First-principles data

Q: What does HSE06 give for the (11-20) facet of Mg$_{4}$Ir$_{2}$GeSi [P-6m2, No. 187] (4.2 Å thick) (remark: doubtful: it includes the strain energy of another functional's geometry)?
A: The surface energy is 1.4 J/m².

Q: What does PBEsol give for a neutral silicon monovacancy (V$_\text{Si}$) in Ca$_{3}$Fe$_{3}$Si$_{2}$SbO$_{14}$ [P321, No. 150] (46-atom host supercell) (remark: not the ground state; doubtful)?
A: The calculated widest gap near the Fermi level is 0.425 eV and the calculated gap between filled and empty levels is 0.425 eV.

Q: What does HSEsol give for the (110) surface of Pb2Sn4S3Se3 [P2/m] (7.2 Å film)?
A: The calculated band gap is 0.9 eV.

Q: What does r²SCAN+D3(BJ) give for a neutral C vacancy (site 2 of 2) in Zr5C4N [C2/m] (30-atom cell, from the pure elements)?
A: The formation energy is 1.5 eV.

Q: What does optB86b-vdW give for palladium on the silicon site (Pd$_\text{Si}$) (9-fold site) in Ta$_{5}$Si$_{3}$ [Fmmm, No. 69] (site fraction 1/12)?
A: The density of states within about 0.4 eV of the Fermi level is 0.340 states/eV per atom.

Q: What does PBEsol give for Ni$_{6}$Zn$_{8}$Ga [R-3, No. 148]?
A: The bulk modulus is 130 GPa.

Q: What does HSE06 give for the (100) surface of BaAu2AgGa [I-4m2] (8.9 Å film) (remark: doubtful: it includes the strain energy of another functional's geometry)?
A: The surface energy is 0.7 J/m².

Q: What does DD-RSH-CAM give for copper on the aluminum site (Cu$_\text{Al}$) (site 2 of 2) in SrAl$_{4}$O$_{7}$ [C2/c, No. 15] (site fraction 1/16)?
A: The calculated gap between filled and empty levels is 5.652 eV, the net spin moment of the cell is 2 μB and the largest spin moment on one atom is 1.434 μB.

Q: What does HSE06 give for the (110) facet of PdNiCu [I4mm, No. 107] (3.7 Å thick) (remark: doubtful: the cells may be in different spin or electronic states, so their differences needn't come from the stated change)?
A: The work function is 4.7 eV.

Task: estimate the HSE06 result for Ni$_{6}$SiS$_{2}$ [I4mm, No. 107].
Answer: density of states within about 0.2 eV of the Fermi level 0.406 states/eV per atom

Q: What does r2SCAN give for germanium on the phosphorus site (Ge$_\text{P}$) (site 1 of 3) in Ga$_{6}$Al$_{2}$N$_{5}$P$_{3}$ [Pm, No. 6] (site fraction 1/6) (remark: doubtful)?
A: The substitution energy is 1.7 eV.

Q: What does PBEsol give for Ti$_{4}$Ru$_{5}$Si [P4/mmm, No. 123]?
A: The volume is 14 Å³ per atom.

Task: estimate the HSEsol result for bromine on the iodine site (Br$_\text{I}$) in a sheet of Ca$_{2}$MnI$_{6}$ (site fraction 1/24).
Answer: calculated widest gap near the Fermi level 4.231 eV, calculated gap between filled and empty levels 4.231 eV, net spin moment of the cell 20 μB and largest spin moment on one atom 4.559 μB

Task: estimate the HSE06 result for the (11-20) facet of Hf$_{2}$ZrC$_{2}$N [P3m1, No. 156] (6.5 Å thick) (remark: doubtful: it includes the strain energy of another functional's geometry).
Answer: surface energy 3.5 J/m²

Q: What does r²SCAN+SOC give for V$_{2}$RhPt [Cmmm, No. 65]?
A: The density of states within about 0.4 eV of the Fermi level is 0.842 states/eV per atom.

Q: What does PBEsol+DMFT give for Cu substituting for As (6-fold site) in As2Se3 [C2/m] (1 in 12)?
A: The largest lasting moment of a d shell in the paramagnet is 0.011 μB and the largest instantaneous moment of a d shell is 0.198 μB.

Q: What does LDA give for the (100) facet of Ga$_{3}$NPSb [Imm2, No. 44] (5.5 Å thick)?
A: The density of states within about 0.2 eV of the Fermi level is 0.207 states/eV per atom.

Q: What does LDA give for rhodium on the selenium site (Rh$_\text{Se}$) in 2H β-GaSe (site fraction 1/16) (remark: doubtful)?
A: The net spin moment of the cell is 0.001 μB and the largest spin moment on one atom is 0.000 μB.

Q: What does HSE06 give for Pb$_{4}$ZnSnHg$_{2}$Te$_{8}$ [C2/m, No. 12]?
A: The density of states within about 0.4 eV of the Fermi level is 0.170 states/eV per atom.

Q: What does HSE06 give for mercury on the indium site (Hg$_\text{In}$) in rock-salt InN [Fm-3m, No. 225] (site fraction 1/16)?
A: The calculated widest gap near the Fermi level is 0.302 eV and the calculated gap between filled and empty levels is 0.000 eV.
Experimentally, undoped InN (P63mc) has a band gap of 0.7 eV (approximate).

Task: estimate the PBEsol+D3(BJ) result for a 2D form of Bi$_{2}$O$_{2}$ClBr [P4mm, No. 99] (1L nanosheet).
Answer: calculated band gap 2.4 eV

Task: estimate the PET-OMAD-S (machine-learned potential) result for the (110) facet of TiNb$_{4}$Mo$_{5}$ [P4/mmm, No. 123] (6.8 Å thick).
Answer: surface energy 2.6 J/m²

Q: What does PBEsol give for the (11-20) facet of CdZn$_{4}$Se$_{2}$Te$_{3}$ [R3m, No. 160] (6.3 Å thick)?
A: The calculated smallest direct gap is 1.749 eV.

Q: What does PBEsol give for the (101) facet of NiCu$_{4}$ [I4/mmm, No. 139] (5.0 Å thick)?
A: The density of states within about 0.2 eV of the Fermi level is 0.730 states/eV per atom.